Computed values

ScSbSe2Te, As substituting for Te (next to 3 Sb) in a sheet, 1 in 6
functional: r2SCAN
ΔE_sub: 0.58 eV

TiMo6Co (C2/m), neutral Ti-on-Mo antisite (next to 3 Co, 10 Mo and 1 Ti), 24-atom cell
functional: r2SCAN
mean density of states in a window of roughly ±0.4 eV centred on E_F: 0.715 states/eV per atom
electron spin polarization in an energy window around E_F: 10.92 %
net spin magnetisation per cell: 6.163 μB
largest local magnetic moment (spin contribution): 1.847 μB

ordered Al0.8In0.2As0.4Sb0.6 (No. 8)
functional: r2SCAN
volumetric mass density: 4.401 g cm⁻³
⟨d_NN⟩: 2.545 Å
a: 14.20 Å
b-axis lattice constant: 4.291 Å
cell parameter along the c axis: 10.50 Å
angle β between the conventional lattice vectors a and c: 119.5 deg

GaAu6Mg5 (No. 12), neutral gallium antisite on the magnesium site (next to 8 Au, 2 Ga and 4 Mg), pure-element reservoirs, 24-atom supercell
functional: PBEsol
ΔE_f: 0.92 eV

(10-10) RuCrMo2N4 surface (No. 164), 7.3 Å thick layer
functional: r2SCAN
remark: doubtful
work function Φ: 4.91 eV

Zn5MgS5Se (No. 8), neutral sulfur self-interstitial, supercell of 36 atoms
functional: r2SCAN+D3(BJ)
computed widest DOS gap near the Fermi level E_F: 2.024 eV
computed E_LUMO − E_HOMO: 2.024 eV

(10-10) InSbSe2 surface (No. 166), 12.0 Å thick layer
functional: TASK
E_vac − E_VBM: 4.37 eV

Ru4PdSi5 (P4/mmm), (110) surface, 8.3 Å film
functional: rMS-RPBEl
mean density of states in a window of roughly ±0.2 eV centred on E_F: 0.398 states/eV per atom